Formula & Symmetry & Case & Functional & Remark & Defect formation energy [eV] \\
\hline
Cd2SnS3 & P-3m1 & Ar(i)^0, relative to the pure elements, supercell of 24 atoms & DFT (PBEsol) & - & 3.68 \\
TiHfCN & R3m & V(Ti)^0, relative to the pure elements, supercell of 28 atoms & DFT (PBEsol) & - & 5.95 \\
SnGeSTe & R3m & V(Te)^0, relative to the pure elements, supercell of 28 atoms & r2SCAN meta-GGA & doubtful: it includes the strain energy of another functional's geometry & 1.94 \\
B3NP2 & Imm2 & B(P)^0, relative to the pure elements, supercell of 30 atoms & MACE-MPA-0 (machine-learned potential) & - & 1.86 \\
TaNb3N4 & Pmm2 & V(Nb)^0 (site 1 of 3), relative to the pure elements, supercell of 32 atoms & DFT (PBEsol) & - & 3.81 \\
HfSe2 & - & V(Se)^0 in a sheet, supercell size: 36 atoms, chemical potential limit: Hf-rich & MACE-MPA-0 (machine-learned potential) & - & 0.67 \\
Zr3WMo2N6 & P1 & Mo(Zr)^0 (site 2 of 3), relative to the pure elements, supercell of 36 atoms & PET-OMAD-S (machine-learned potential) & - & 2.09 \\
Mo3Se2S4 & - & V(Se)^0 in a sheet, relative to the pure elements, supercell of 36 atoms & RPBE & doubtful: it includes the strain energy of another functional's geometry & 2.08 \\